DFT results

Pnma NiSi(001) on I-42d AgAlSe2(110) was studied in r²SCAN+rVV10 (remark: this method failed a lab check: work of separation), where its work of separation (WoS) equals 1.12 J/m^2.
a trigonal PtS2 (0001)/hexagonal MoTe2 (0001) stack, lattice match 2 was studied in r²SCAN+rVV10 with HSE06 band edges, where its valence band lineup (PtS2 measured from MoTe2) equals -0.561 eV and its conduction band lineup (PtS2 measured from MoTe2) equals -0.570 eV.
Within r²SCAN+rVV10, tetragonal NbPd3 (001) on cubic LaN (100) is found to have a shortest film–substrate distance of 2.01 angstrom and an interface dipole of 2.58 eV.
L10 NbIr (101) on spinel Mg2GeO4 (111) was studied in r²SCAN+rVV10, where its shortest film–substrate distance equals 2.13 angstrom and its interface dipole equals -0.549 eV.
an enargite-type Cu3PSe4 (010)/rhombohedral Ca2PI (0001) stack was studied in r²SCAN+rVV10 with HSE06 band edges, where its valence band lineup (Cu3PSe4 measured from Ca2PI) equals 0.405 eV and its conduction band lineup (Cu3PSe4 measured from Ca2PI) equals -0.848 eV.
rhombohedral Bi2Te2Se (0001) on monoclinic BiVO4 (010) was studied in r²SCAN+rVV10, where its work of separation (WoS) equals 0.309 J/m^2, its shortest film–substrate distance equals 3.12 angstrom and its interface dipole equals -0.330 eV.
an orthorhombic Zn2SnO4 (010) [spinel (110)]/cubic BAs (110) stack was studied in r²SCAN+rVV10 with HSE06 band edges, where its valence band lineup (Zn2SnO4 measured from BAs) equals -2.58 eV and its conduction band lineup (Zn2SnO4 measured from BAs) equals -1.52 eV.
monolayer ZrS2 on Ti2CCl2 was studied in r²SCAN+rVV10, where its unrelaxed interfacial cleavage energy equals 0.243 J/m^2, its monolayer–substrate separation equals 3.32 angstrom, its contact work function equals 4.65 eV and its vacuum-level shift ΔE_vac upon sheet adsorption equals 0.668 eV.
orthorhombic NiGe (101) deposited on InSe (0001) [P-6m2] was studied in r²SCAN+rVV10 with HSE06 band edges (remark: this method failed a lab check: a barrier's change between two metals on one substrate), where its n-type Schottky barrier equals -0.0270 eV and its p-type Schottky barrier equals 1.13 eV.
Within r²SCAN+rVV10, cubic Cu3Au (111) on hexagonal Ru (0001) is found to have a work of separation (WoS) of 4.18 J/m^2, a shortest film–substrate distance of 2.65 angstrom and a junction contact potential of -0.258 eV.
tetragonal TiGa3 (112) on hexagonal Ti5Si3 (10-10) was studied in r²SCAN+rVV10, where its work of separation (WoS) equals 3.64 J/m^2, its shortest film–substrate distance equals 2.40 angstrom and its junction contact potential equals 0.626 eV.
Within r2SCAN, Ni2LuB2C [I4/mmm, #139] is found to have a volume of 10.4 Å³ per atom.